With r²SCAN+U, we obtain for BaO6V2 (C2, monoclinic) a calculated band gap of 3.28 eV.
With r²SCAN+rVV10, we obtain for AsSSc3Se (P3m1, trigonal) a formation energy of -1.89 eV/atom.
Calculations on the (10-11) surface of CoMn9N12Zn2 (P-3m1, trigonal) with DFT (r2SCAN) yield a surface energy of 0.94 J/m2.
Calculations on Co2OSiV3 (Fd-3m, cubic) with a learned potential, Reuss's bound at 300 K, on a structure that the potential relaxed and DFT didn't yield a Reuss bulk modulus at 300 K by a learned potential of 217.4 GPa.
With isotropic Eliashberg theory in PBEsol, we obtain for Au2Hg2Ra5Th (P4/mmm, tetragonal) a superconducting temperature by isotropic Eliashberg theory of 1.0 K.
With r²SCAN+U, we obtain for B2FeO4 (I-42d, tetragonal) (remark: without LO-TO splitting) a highest zone-center phonon of 1169 cm-1.
With r²SCANh, of the electrons alone, at long wavelengths, we obtain for ordered Ba0.5Sr0.5ZrSe0.5S2.5 (Pmc2_1, orthorhombic) a birefringence of 0.117 and a refractive index of 2.765.
With r²SCAN+rVV10, we obtain for Ag2BiCd (Pmm2, orthorhombic) a calculated band gap of 0.00 eV.